NbBi (space group P4/nmm, No. 129); DFT-r2SCAN; E$_{f}$ -0.05 eV atom⁻¹
HgAu2SeS (space group Cm); r2SCAN+rVV10; crystallographic density D$_{x}$ 9.71 g/cm^3; energy relative to competing phases 17 meV per atom; E$_{coh}$ per atom 2.95 eV atom⁻¹
Pd7Ga (space group P-6m2); DFT-PBE; E$_{f}$ -0.22 eV atom⁻¹
K2NaYP2 (space group P-4m2); DFT-r2SCAN; atomic volume 28.8 A^3/atom